DFT results

## MoF$_4$ + S channel of gas-phase MoSF$_4$ dissociation
ωB97M-V//ωB97X-D3(BJ) results
remark: not checked against measurements; unsure, as CCSD(T) disagrees
bond dissociation energy at 0 K: 3.43 eV

## dissociation of gaseous Sb(OH)$_3$ into Sb(OH)$_2$ and OH
B2GP-PLYP-D3(BJ)//ωB97X-D3(BJ) results
remark: not checked against measurements
bond dissociation energy at 0 K: 3.82 eV

## the gas-phase dissociation GeCl2(thf) → GeCl2 + THF, thf: tetrahydrofuran
B2GP-PLYP-D3(BJ)//ωB97X-D3(BJ) results
remark: not checked against measurements
bond dissociation energy at 0 K: 0.87 eV

## SnBr$_2$I + Br channel of gas-phase SnBr$_3$I dissociation
B2GP-PLYP-D3(BJ)//ωB97X-D3(BJ) results
remark: not checked against measurements
bond dissociation energy at 0 K: 2.89 eV

## gas-phase dissociation GeCl3(Me-amd) → GeCl2(Me-amd) + Cl, Me-amd: N,N'-dimethylacetamidinato
r2SCAN-D4//ωB97X-D3(BJ) results
remark: not checked against measurements
bond dissociation energy at 0 K: 3.66 eV

## CHF$_2$OCH$_2$ + H channel of gas-phase CHF$_2$OCH$_3$ dissociation, parent molecule: difluoromethyl methyl ether
CCSD(T)//ωB97X-D3(BJ) results
remark: not checked against measurements
bond dissociation energy at 0 K: 4.25 eV

## dissociation of gaseous GaCl(PH$_3$) into GaCl and PH$_3$
ωB97M-V//ωB97X-D3(BJ) results
remark: not checked against measurements
bond dissociation energy at 0 K: 0.12 eV

## InO + O channel of gas-phase InO$_2$ dissociation
B2GP-PLYP-D3(BJ)//ωB97X-D3(BJ) results
remark: not checked against measurements
bond dissociation energy at 0 K: 2.37 eV

## dissociation of gaseous Y(SH)$_2$ into Y(SH) and SH
ωB97M-V//ωB97X-D3(BJ) results
remark: not checked against measurements
bond dissociation energy at 0 K: 3.52 eV

## dissociation of gaseous TaF$_4$(NCO) into TaF$_4$ and NCO
B2GP-PLYP-D3(BJ)//ωB97X-D3(BJ) results
remark: not checked against measurements
bond dissociation energy at 0 K: 4.79 eV

## TiF$_3$(PH$_3$) + F channel of gas-phase TiF$_4$(PH$_3$) dissociation
ωB97M-V//ωB97X-D3(BJ) results
remark: not checked against measurements
bond dissociation energy at 0 K: 5.33 eV

## RuH$_2$Cl + Cl channel of gas-phase RuH$_2$Cl$_2$ dissociation
PBE0-D3(BJ)//ωB97X-D3(BJ) results
remark: not checked against measurements; a species has a lower, rearranged form
bond dissociation energy at 0 K: 3.83 eV

## the gas-phase dissociation RuMe2 → RuMe + CH3
ωB97M-V//ωB97X-D3(BJ) results
remark: not checked against measurements
bond dissociation energy at 0 K: 2.30 eV

## RhBr$_2$ + Cl channel of gas-phase RhClBr$_2$ dissociation
PBE0-D3(BJ)//ωB97X-D3(BJ) results
remark: not checked against measurements; a ground state's spin is unsure
bond dissociation energy at 0 K: 2.14 eV

## the gas-phase dissociation ZnPh → Zn + Ph
B2GP-PLYP-D3(BJ)//ωB97X-D3(BJ) results
remark: not checked against measurements
bond dissociation energy at 0 K: 1.12 eV

## the gas-phase dissociation SiOFBr → SiOF + Br
r2SCAN-D4//ωB97X-D3(BJ) results
remark: not checked against measurements
bond dissociation energy at 0 K: 3.64 eV

## OH + H channel of gas-phase H$_2$O dissociation
CCSD(T)//ωB97X-D3(BJ) results
remark: not checked against measurements
bond dissociation energy at 0 K: 5.04 eV

## CoOF + F channel of gas-phase CoOF$_2$ dissociation
r2SCAN-D4//ωB97X-D3(BJ) results
remark: not checked against measurements
bond dissociation energy at 0 K: 3.33 eV

## fragmentation of WO into tungsten and oxygen atoms in the vapor phase
PBE0-D3(BJ)//ωB97X-D3(BJ) results
remark: not checked against measurements; includes a large, rough spin-orbit shift; a ground state's spin is unsure
bond dissociation energy at 0 K: 6.81 eV

## ZnCl(PH$_3$) + Cl channel of gas-phase ZnCl$_2$(PH$_3$) dissociation
ωB97M-V//ωB97X-D3(BJ) results
remark: not checked against measurements
bond dissociation energy at 0 K: 4.55 eV

## gas-phase dissociation Ir(iPr-amd)(CO) → Ir(iPr-amd) + CO, iPr-amd: N,N'-diisopropylacetamidinato
B2GP-PLYP-D3(BJ)//ωB97X-D3(BJ) results
remark: not checked against measurements
bond dissociation energy at 0 K: 3.39 eV

## the gas-phase dissociation Mo(allyl)(CO)2 → Mo(CO)2 + allyl
r2SCAN-D4//ωB97X-D3(BJ) results
remark: not checked against measurements; a ground state's spin is unsure
bond dissociation energy at 0 K: 2.81 eV

## gas-phase dissociation WCp(CO)(NO) → WCp(NO) + CO
B2GP-PLYP-D3(BJ)//ωB97X-D3(BJ) results
remark: not checked against measurements; the double hybrid and the other functionals disagree; a ground state's spin is unsure
bond dissociation energy at 0 K: 3.29 eV

## dissociation of gaseous GeCl$_3$(OCH$_2$CF$_3$) into GeCl$_3$ and OCH$_2$CF$_3$
r2SCAN-D4//ωB97X-D3(BJ) results
remark: not checked against measurements
bond dissociation energy at 0 K: 3.36 eV

## dissociation of gaseous HfCl(NH$_2$)$_3$ into HfCl(NH$_2$)$_2$ and NH$_2$
PBE0-D3(BJ)//ωB97X-D3(BJ) results
remark: not checked against measurements
bond dissociation energy at 0 K: 4.48 eV

## C$_2$H$_3$ + H channel of gas-phase C$_2$H$_4$ dissociation, parent molecule: ethylene
CCSD(T)//ωB97X-D3(BJ) results
remark: not checked against measurements
bond dissociation energy at 0 K: 4.70 eV

## the gas-phase dissociation Mo(cod)(CO) → Mo(CO) + cod, cod: 1,5-cyclooctadiene
r2SCAN-D4//ωB97X-D3(BJ) results
remark: not checked against measurements
bond dissociation energy at 0 K: 2.82 eV

## gas-phase dissociation SiCl2(OtBu) → SiCl2 + OtBu
r2SCAN-D4//ωB97X-D3(BJ) results
remark: not checked against measurements
bond dissociation energy at 0 K: 3.22 eV

## gas-phase dissociation SiMe2(SiMe3) → SiMe2 + SiMe3
PBE0-D3(BJ)//ωB97X-D3(BJ) results
remark: not checked against measurements
bond dissociation energy at 0 K: 2.52 eV

## gas-phase dissociation GeMe3(NCO) → GeMe3 + NCO
ωB97M-V//ωB97X-D3(BJ) results
remark: not checked against measurements
bond dissociation energy at 0 K: 4.52 eV

## gas-phase dissociation InMe2Et → InMeEt + CH3
PBE0-D3(BJ)//ωB97X-D3(BJ) results
remark: not checked against measurements
bond dissociation energy at 0 K: 2.58 eV

## the gas-phase dissociation Zn(NEtMe)2 → Zn(NEtMe) + NEtMe
r2SCAN-D4//ωB97X-D3(BJ) results
remark: not checked against measurements
bond dissociation energy at 0 K: 2.84 eV